First-principles data

Formula & System & Functional & Remark & Result \\
\hline
Ag at the Σ5 (310)[001] symmetric tilt grain boundary of Cu (fcc) & substituting for Cu, 2.47 solute atoms per nm² & r2SCAN + Landauer transport & this method missed its lab check on pure metals' clean boundaries & excess specific resistance relative to the clean boundary 0.016 fΩ m²; specific resistance 0.169 fΩ m²; mean probability of electron backscattering at the interface 16.2 %; specific Landauer conductance (per unit area) 0.9589 ×10¹⁵ S/m² \\
aqueous half-reaction [Ce(H2O)9]⁴⁺ + e⁻ ⇌ [Ce(H2O)8]³⁺ + H2O & - & LC-ωPBE-D3(BJ)/SMD//B3LYP-D4 with no outer waters and a literature proton hydration energy & the same calculation in ωB97M-V/SMD missed its lab check; the method's mean absolute error on like measurements is 0.44 V & E⁰ vs. standard hydrogen electrode 3.33 V \\
reaction Zn(Me-amd)(C2H5)* → Zn(C2H5)* + Me-amd* on Ir(111) & Me-amd: N,N'-dimethylacetamidinate & harmonic transition-state theory on RPBE//rev-vdW-DF2 & no saddle was found on the path & log10 k$_{fwd}$ (s⁻¹) at 200 °C 13.0; log10 k$_{fwd}$ (s⁻¹) at 300 °C 13.1; log10 k$_{fwd}$ (s⁻¹) at 400 °C 13.1; log10 of the backward rate constant in site⁻¹ s⁻¹ at 300 °C and unit coverages 1.1; log10 of the probability of reaction per surface impingement from the gas at 300 °C -4.1 \\
InAs (F-43m) with Ge on 6.25% of the As sites (1.1×10²¹ cm⁻³) & periodic array of neutral dopants, at the undoped r2SCAN+rVV10 lattice, no spin-orbit coupling & TASK on r2SCAN geometries & the same calculation in HSE06 missed its lab check & theoretical shift in bandgap energy from the undoped to the doped crystal (host-like band edges) -0.051 eV \\
amorphous Ta$_2$O$_5$ film surface with an areal OH density of 4.7/nm² & reaction O-H* + MoO2Cl2 → O-MoO2Cl* + HCl at a full inhibitor layer of (dimethylamino)trimethylsilane (bound by SiMe3(NMe2) + H* → SiC3H9* + C2H7N; 3.9 per nm²), less one molecule per cell,, 1.27 nm² cell, gas at 10 Pa & transition-state theory on rev-vdW-DF2//r2SCAN+rVV10 & not checked against measurements; one patch of a glass that a learned potential made; the slab has a lower form; with estimated vibrations & Arrhenius activation energy of the surface reaction starting from the adsorbed state at 400 °C 0.86 eV; log10(k/s⁻¹) from the adsorbed state at 400 °C 6.8; common logarithm of the rate coefficient for the reverse process (per second) at 400 °C 8.8; log10 of the reactive sticking probability at 400 °C -6.2 \\
free pair of neutral nickel and molybdenum atoms & lowest electronic state found, head-on collision, by centre-of-mass energy & scalar-relativistic r2SCAN & not checked against measurements & closest-approach distance at 1000 eV 0.602 Å; closest-approach distance at 3000 eV 0.4241 Å \\
gas-phase dissociative ionization e⁻ + nBuOH → CH3CH2CH2CH2O⁺ (rearranged) + H + 2 e⁻ & parent molecule: 1-butanol & PBE0-D3(BJ)//ωB97X-D3(BJ) & - & thermochemical threshold at 0 K 10.30 eV \\
clean Si(001)-2×1, with its top layer of Ge & reaction S (adatom) + Ge (top layer) → S (top layer) + Ge (adatom) (incorporation of an adatom), 2.36 nm² cell & r2SCAN+rVV10 & - & mean length of the S atom's bonds to the host (as an adatom) 2.27 Å; mean length of the S atom's bonds to the host (in the top layer) 2.38 Å \\